crystal & space group & system & theory & remark & result \\
\hline
RuCo$_{2}$Ni$_{3}$Al$_{6}$ & Pmm2 & - & PBEsol & - & density of states within about 0.4 eV of the Fermi energy 0.435 states/eV per atom; degree of spin polarisation around E$_{F}$ 1.57 %; Hill shear modulus 97.70 GPa; VRH-averaged elastic modulus E 249.2 GPa; maximum site-projected spin moment 0.378 Bohr magnetons; VRH Poisson's ratio 0.276 \\
ScZrCoZn & F-43m & - & r2SCAN & - & density of states within about 0.4 eV of the Fermi energy 0.697 states/eV per atom \\
Pt$_{3}$TeS$_{2}$Se$_{3}$ & Cm & point defect S$_{\mathrm{Se}}^{0}$ (site 3 of 3), 27 atoms/cell & HISS & - & density of states within about 0.4 eV of the Fermi energy 0.050 states/eV per atom \\
Ni$_{2}$B & I4/mcm & - & rMS-RPBEl & - & density of states within about 0.4 eV of the Fermi energy 0.641 states/eV per atom \\
CoPdSi & P4/nmm & point defect V$_{\mathrm{Si}}^{0}$, 24 atoms/cell & r2SCAN & - & density of states within about 0.4 eV of the Fermi energy 0.624 states/eV per atom; degree of spin polarisation around E$_{F}$ -45.18 %; total magnetic moment per cell 7.792 Bohr magnetons; maximum site-projected spin moment 1.620 Bohr magnetons \\
Sr$_{2}$Cu$_{4}$GeAs$_{3}$ & C222 & point defect Hf$_{\mathrm{Sr}}$, substitution level 1/6 & PBEsol & doubtful: it relaxed to a cell whose proportions differ from the given one's by over 8% & density of states within about 0.4 eV of the Fermi energy 0.246 states/eV per atom \\
ZrMoN$_{2}$ & Pnma & - & LDA & - & density of states within about 0.4 eV of the Fermi energy 0.321 states/eV per atom \\
Ti$_{4}$C$_{2}$GeSn & P-6m2 & point defect In$_{\mathrm{Sn}}$, substitution level 1/4 & r²SCAN+SOC & - & density of states within about 0.4 eV of the Fermi energy 0.406 states/eV per atom \\
ScAl$_{2}$Si & P4/mmm & point defect Ga$_{\mathrm{Al}}$, substitution level 1/16 & HISS & - & density of states within about 0.4 eV of the Fermi energy 0.306 states/eV per atom \\
HfRhSn & P-62c & point defect Sn$_{\mathrm{Rh}}^{0}$ (10-fold site), 36 atoms/cell & HSE06 & - & density of states within about 0.4 eV of the Fermi energy 0.267 states/eV per atom \\
FeCoNi$_{3}$ & Cm & - & r²SCAN+rVV10 & - & density of states within about 0.4 eV of the Fermi energy 0.799 states/eV per atom; degree of spin polarisation around E$_{F}$ -65.90 %; maximum site-projected spin moment 3.050 Bohr magnetons; energy relative to the composition-weighted average of Fe$_{2}$Ni$_{3}$ and Co$_{2}$Ni$_{3}$ in their C2/m forms -15.62 meV per atom \\
YSi$_{3}$ & I4/mmm & point defect Bi$_{\mathrm{Y}}$ (12-fold site), substitution level 1/8 & r2SCAN & - & density of states within about 0.4 eV of the Fermi energy 0.361 states/eV per atom \\
NiAgCu$_{3}$ & Cm & - & r2SCAN & - & density of states within about 0.4 eV of the Fermi energy 0.508 states/eV per atom; degree of spin polarisation around E$_{F}$ -34.05 %; maximum site-projected spin moment 0.488 Bohr magnetons \\
Au$_{12}$AgZn$_{3}$ & P4/mmm & point defect V$_{\mathrm{Au}}^{0}$ (site 3 of 5), 32 atoms/cell & r2SCAN & - & density of states within about 0.4 eV of the Fermi energy 0.278 states/eV per atom \\
Fe$_{8}$Co$_{5}$Ni$_{3}$ & P4mm & point defect Ru$_{\mathrm{Fe}}$ (site 8 of 8), dopant: Ru, 6.25% & r²SCAN+rVV10 & - & density of states within about 0.4 eV of the Fermi energy 0.761 states/eV per atom; degree of spin polarisation around E$_{F}$ -64.57 %; total magnetic moment per cell 69.8 Bohr magnetons; maximum site-projected spin moment 3.182 Bohr magnetons \\
InB$_{4}$Sb$_{5}$ & Cm & point defect V$_{\mathrm{Sb}}^{0}$ (next to 2 B), 30 atoms/cell & HSE06 & - & density of states within about 0.4 eV of the Fermi energy 0.126 states/eV per atom \\
Hf$_{5}$Zr$_{3}$C$_{8}$ & P3m1 & point defect Ta$_{\mathrm{Zr}}$ (site 2 of 3), substitution level 1/9 & HSE06 & doubtful & density of states within about 0.4 eV of the Fermi energy 0.198 states/eV per atom \\
full-Heusler FeCo$_{2}$Ga & - & point defect Re$_{\mathrm{Ga}}$, substitution level 1/8 & optPBE-vdW & - & density of states within about 0.4 eV of the Fermi energy 0.829 states/eV per atom; degree of spin polarisation around E$_{F}$ -44.65 %; total magnetic moment per cell 41.63 Bohr magnetons; maximum site-projected spin moment 2.754 Bohr magnetons \\
Ba$_{7}$Al$_{13}$ & P-3m1 & point defect La$_{\mathrm{Ba}}$ (site 2 of 4), substitution level 1/14 & N12 & - & density of states within about 0.4 eV of the Fermi energy 0.489 states/eV per atom \\
La$_{2}$Pd$_{5}$Zn$_{2}$ & P4/mmm & point defect Sr$_{\mathrm{La}}$ (16-fold site), substitution level 1/8 & r²SCAN+SOC & - & density of states within about 0.4 eV of the Fermi energy 0.394 states/eV per atom \\
CdSnS$_{2}$ & P4/mmm & point defect Ga$_{\mathrm{Sn}}$, substitution level 1/8 & HSE06 & - & density of states within about 0.4 eV of the Fermi energy 0.137 states/eV per atom \\
Pd$_{4}$Se$_{7}$S & P3m1 & - & rMS-RPBEl & - & density of states within about 0.4 eV of the Fermi energy 0.365 states/eV per atom \\
W$_{2}$RhCo & I4/mmm & point defect Ru$_{\mathrm{Co}}$, substitution level 1/8 & r²SCAN+rVV10 & - & density of states within about 0.4 eV of the Fermi energy 0.553 states/eV per atom \\
Cr$_{2}$C & R-3m & point defect P$_{\mathrm{C}}$, dopant: P, 25% & MS-B86bl & - & density of states within about 0.4 eV of the Fermi energy 0.787 states/eV per atom \\
Sc$_{3}$Ir$_{3}$Ge$_{2}$Si & P31m & point defect Pt$_{\mathrm{Ir}}$, substitution level 1/9 & r²SCAN-L & - & density of states within about 0.4 eV of the Fermi energy 0.359 states/eV per atom \\
NbNi$_{5}$ & F-43m & vanadium substituting for Nb, substitution level 1/4 & HSE06 & - & density of states within about 0.4 eV of the Fermi energy 0.487 states/eV per atom \\
Mg$_{7}$In & Fm-3m & point defect Sn$_{\mathrm{In}}$, substitution level 1/8 & HSE06 & - & density of states within about 0.4 eV of the Fermi energy 0.364 states/eV per atom \\
ZrNbCN & P3m1 & point defect N$_{\mathrm{i}}^{0}$, 36 atoms/cell & rev-vdW-DF2 & - & density of states within about 0.4 eV of the Fermi energy 0.251 states/eV per atom \\
Ca$_{2}$Ir$_{4}$InGe$_{3}$ & C222 & - & PBEsol & - & density of states within about 0.4 eV of the Fermi energy 0.422 states/eV per atom \\
Sn$_{3}$Ge$_{7}$ & Imm2 & point defect V$_{\mathrm{Sn}}^{0}$ (site 3 of 3), 30 atoms/cell & SOGGA & - & density of states within about 0.4 eV of the Fermi energy 0.259 states/eV per atom \\
Ti$_{8}$Sn & I4/mmm & - & LDA & - & density of states within about 0.4 eV of the Fermi energy 1.344 states/eV per atom \\
V$_{6}$WSi & Pm-3 & - & TM & - & density of states within about 0.4 eV of the Fermi energy 0.940 states/eV per atom \\